Calculated properties

Nb substituting for one Si atom at a depth of 2.3 Å in Mo/Si-terminated tetragonal MoSi2(110) by rev-vdW-DF2 (remark: this method missed its lab check on pure metals) => substitution energy E_sub (Nb on the Si site, elemental solid reference states) 1.73 eV, segregation energy relative to the equivalent site 4.5 Å below the surface (negative if this site is favored) -0.50 eV
Ru(10-11) with one Ru atom 0.3 Å below the surface replaced by Ta by RPBE on rescaled rev-vdW-DF2 geometries (remark: the same calculation in rev-vdW-DF2 missed its lab check on pure metals) => substitution energy E_sub (Ta on the Ru site, elemental solid reference states) -0.70 eV, segregation energy relative to the equivalent site 4.4 Å below the surface (negative if this site is favored) 0.05 eV
Be substituted at the Zr position in non-crystalline Zr41Si11N48, mean value over the sites sampled by RPBE on r2SCAN geometries (remark: not checked against measurements; a learned potential made the glass) => E_sub with μ_Be and μ_Zr set to the bulk elements 1.84 eV
single Sb_Sc defect 4.8 Å beneath the Sc-terminated ScSi(010) surface, cell axes ordered c < a < b by RPBE on rescaled rev-vdW-DF2 geometries (remark: the same calculation in rev-vdW-DF2 missed its lab check on pure metals) => Sb-on-Sc defect formation energy E_f (chemical potentials: gas-phase SbH3 − 3/2 H2 for Sb, elemental solid for Sc) 2.16 eV
Li substituted at the Nb position in non-crystalline Ni60Nb40, mean value over the sites sampled by RPBE on r2SCAN geometries (remark: not checked against measurements; a learned potential made the glass; only 2 sites gave a value) => E_sub with μ_Li and μ_Nb set to the bulk elements 0.75 eV
Sc in place of one Ti atom in the top plane of the Ti(0001) surface by BEEF-vdW on rescaled rev-vdW-DF2 geometries (remark: the same calculation in rev-vdW-DF2 missed its lab check on pure metals; magnetic, but relaxed without spin) => substitution energy E_sub (Sc on the Ti site, elemental solid reference states) -0.35 eV, segregation energy relative to the equivalent site 4.5 Å below the surface (negative if this site is favored) -0.55 eV
Ir substituting for one Ti atom 1.3 Å beneath the Si-terminated (021) surface of C49-TiSi2, b the longest axis and a the shortest by r2SCAN+rVV10 on rescaled rev-vdW-DF2 geometries (remark: the same calculation in rev-vdW-DF2 missed its lab check on pure metals; the real surface would probably be partly covered by its own adatoms) => substitution energy E_sub (Ir on the Ti site, elemental solid reference states) 1.37 eV, segregation energy relative to the equivalent site 4.5 Å below the surface (negative if this site is favored) -0.96 eV
single Ti-for-Ta substitution 3.3 Å deep in the N-terminated ε-TaN(10-11) slab by rev-vdW-DF2 (remark: this method missed its lab check on pure metals) => substitution energy E_sub (Ti on the Ta site, elemental solid reference states) -0.72 eV
Ga on one Ti site 0.2 Å below the TiN(100) surface by r2SCAN+rVV10 on rescaled rev-vdW-DF2 geometries (remark: the same calculation in rev-vdW-DF2 missed its lab check on pure metals) => Ga-on-Ti defect formation energy E_f (chemical potentials: gas-phase GaH3 − 3/2 H2 for Ga, elemental solid for Ti) 2.33 eV, segregation energy relative to the equivalent site 4.2 Å below the surface (negative if this site is favored) -0.51 eV
substitutional Rh at the Ti site 0.8 Å below the Si/Ti-terminated TiSi(210) surface, b shortest, a longest axis (b < c < a) by RPBE on rescaled rev-vdW-DF2 geometries (remark: the same calculation in rev-vdW-DF2 missed its lab check on pure metals) => substitution energy E_sub (Rh on the Ti site, elemental solid reference states) 0.39 eV, segregation energy relative to the equivalent site 5.1 Å below the surface (negative if this site is favored) -0.71 eV
one Ir solute atom at a substitutional site 1.9 Å under the FM Co(0001) surface by BEEF-vdW on rescaled rev-vdW-DF2 geometries (remark: the same calculation in rev-vdW-DF2 missed its lab check on pure metals) => Ir_Co defect formation energy (μ_Ir from solid Ir, μ_Co from ferromagnetic bulk Co) 0.25 eV, segregation energy relative to the equivalent site 4.0 Å below the surface (negative if this site is favored) 0.12 eV
In substituted at the Ni position in non-crystalline Ni50Ta50, mean value over the sites sampled by PBEsol on r2SCAN geometries (remark: not checked against measurements; a learned potential made the glass; only 2 sites gave a value) => E_sub with μ_In and μ_Ni set to the bulk elements 1.50 eV
Cu(111) with one Cu atom 2.1 Å below the surface replaced by Nb by r2SCAN+rVV10 on rescaled rev-vdW-DF2 geometries (remark: the same calculation in rev-vdW-DF2 missed its lab check on pure metals) => substitution energy E_sub (Nb on the Cu site, elemental solid reference states) 1.40 eV, segregation energy relative to the equivalent site 4.1 Å below the surface (negative if this site is favored) 0.02 eV
substitutional In at a top-layer Si site of Co/Si-terminated CoSi2(110) by BEEF-vdW on rescaled rev-vdW-DF2 geometries (remark: the same calculation in rev-vdW-DF2 missed its lab check on pure metals) => In-on-Si defect formation energy E_f (chemical potentials: gas-phase InH3 − 3/2 H2 for In, elemental solid for Si) -1.80 eV, segregation energy relative to the equivalent site 3.8 Å below the surface (negative if this site is favored) -1.78 eV
Pd(100) with one top-layer Pd atom replaced by Zr by BEEF-vdW on rescaled rev-vdW-DF2 geometries (remark: the same calculation in rev-vdW-DF2 missed its lab check on pure metals) => substitution energy E_sub (Zr on the Pd site, elemental solid reference states) -3.06 eV, segregation energy relative to the equivalent site 3.9 Å below the surface (negative if this site is favored) 0.83 eV
single Zn_Si defect 5.6 Å beneath the Si-terminated ZrSi2(021) surface, cell axes ordered c < a < b by r2SCAN+rVV10 on rescaled rev-vdW-DF2 geometries (remark: the same calculation in rev-vdW-DF2 missed its lab check on pure metals) => substitution energy E_sub (Zn on the Si site, elemental solid reference states) 0.68 eV
Mo(100) with one Mo atom 1.4 Å below the surface replaced by Sb by RPBE on rescaled rev-vdW-DF2 geometries (remark: the same calculation in rev-vdW-DF2 missed its lab check on pure metals) => Sb-on-Mo defect formation energy E_f (chemical potentials: gas-phase SbH3 − 3/2 H2 for Sb, elemental solid for Mo) -0.26 eV, segregation energy relative to the equivalent site 4.6 Å below the surface (negative if this site is favored) -0.46 eV
Rh in place of one Ta atom 1.2 Å below the Si-terminated TaSi2(10-12) surface by RPBE on rescaled rev-vdW-DF2 geometries (remark: the same calculation in rev-vdW-DF2 missed its lab check on pure metals) => substitution energy E_sub (Rh on the Ta site, elemental solid reference states) -0.15 eV, segregation energy relative to the equivalent site 4.2 Å below the surface (negative if this site is favored) -1.00 eV
B on Ta's site in amorphous Ta40W35Si25, mean over sites by RPBE on r2SCAN geometries (remark: not checked against measurements; a learned potential made the glass; only 2 sites gave a value) => E_sub with μ_B and μ_Ta set to the bulk elements 1.74 eV
P on Ta's site in amorphous Ta40W35Si25, mean over sites by DFT (r2SCAN) (remark: not checked against measurements; a learned potential made the glass; only 2 sites gave a value) => E_sub with μ_P and μ_Ta set to the bulk elements 1.17 eV
Bi substituted at the Ni position in non-crystalline Ni55W45, mean value over the sites sampled by RPBE on r2SCAN geometries (remark: not checked against measurements; a learned potential made the glass) => E_sub with μ_Bi and μ_Ni set to the bulk elements 2.59 eV
germanium replacing one silicon atom in the outermost layer of the (0001) surface of Ti5Si3 terminated by silicon and titanium by rev-vdW-DF2 (remark: this method missed its lab check on pure metals) => substitution energy E_sub (Ge on the Si site, elemental solid reference states) -0.23 eV
Rh_Si in CsCl-type RuSi(110) (Ru/Si termination, site depth 2.1 Å) by rev-vdW-DF2 (remark: this method missed its lab check on pure metals) => substitution energy E_sub (Rh on the Si site, elemental solid reference states) 1.95 eV, segregation energy relative to the equivalent site 4.2 Å below the surface (negative if this site is favored) -0.21 eV
single S_Al defect 5.7 Å beneath the Al-terminated NiAl(100) surface by RPBE on rescaled rev-vdW-DF2 geometries (remark: the same calculation in rev-vdW-DF2 missed its lab check on pure metals; the clean slab may be magnetic) => substitutional formation energy E_f (μ_S from gaseous H2S minus H2, μ_Al from bulk solid Al) 2.96 eV